[revTPSS] tetragonal HgBa2CuO4 [P4/mmm, #123] (remark: doubtful: it includes the strain energy of another functional's geometry): formation energy = -1.60 eV/atom
[DFT-r2SCAN] tetragonal ordered Ge0.25Si0.75 [P-4m2, #115], -4.5% equibiaxial strain in (001): energy relative to the unstrained cell = 50.08 meV/atom, mean in-plane stress, positive in tension = -9.031 GPa
[DFT (LDA)] tetragonal LuNbO4 [P-4m2, #115]: hole mass (harmonic mean over directions) = 1.480 m_e
[DFT (LDA)] tetragonal TiGeO4 [P-4m2, #115], in the HfGeO4 lattice: computed smallest direct gap = 1.148 eV
[DFT-r2SCAN] trigonal W2SSe2Te [P3m1, #156], 10% unlike-species pairs, P3m1 ordering (remark: doubtful: it includes the strain energy of another functional's geometry): energy relative to the P3m1 order with 0% unlike pairs = 4.752 meV/atom
[DFT-PBE] CuFeSe2 [P3m1], -1.5% biaxial strain in the (0001) plane: lattice constant a = 3.847 Å, lattice constant c = 6.601 Å, density = 5.443 g/cm³, mean distance to the nearest neighbour = 2.371 Å, shortest distance from Se to its first shell of neighbours = 2.338 Å, longest distance from Se to its first shell of neighbours = 2.422 Å [lab value: unstrained CuFeSe2 (eskebornite, Pm-3m): density 5.44 g/cm³ (calculated from X-ray cell)]
[DFT-PBEsol] LaCuSTe [P21/c], +0.75% biaxial strain in the (010) plane: hole mass (harmonic mean over directions) = 0.302 m_e, energy relative to the unstrained cell = 0.848 meV/atom, mean in-plane stress, positive in tension = 0.889 GPa
[DFT-r2SCAN] LaLuTaNbO8 [P2], +2% biaxial strain in the (010) plane, other dimensions held: mean distance to the nearest neighbour = 2.002 Å, shortest distance from Nb to its first shell of neighbours = 1.869 Å, longest distance from Nb to its first shell of neighbours = 1.980 Å
[PW91] orthorhombic ordered AlP0.75As0.25 [Amm2, #38], -3.6% equibiaxial strain in (001): computed smallest direct gap = 1.510 eV
[DFT (LDA)] trigonal In2Ga2Se3Te [P3m1, #156], +1.5% equibiaxial strain in (0001): energy relative to the unstrained cell = 2.870 meV/atom, mean in-plane stress, positive in tension = 1.130 GPa
[AM05] cubic Co3Au [Pm-3m, #221]: elastic constant C12 = 163.5 GPa, elastic constant C44 = 136.7 GPa, largest spin moment on one atom = 1.638 μB, Poisson's ratio (Hill average) = 0.296, longitudinal speed of sound in a polycrystal = 5.022 km/s, transverse speed of sound in a polycrystal = 2.703 km/s
[PET-MAD-S 1.6 (machine-learned potential)] La2Ag4AlGa [R-3m]: lowest optical phonon at the zone centre (negative if imaginary) = 31.34 cm⁻¹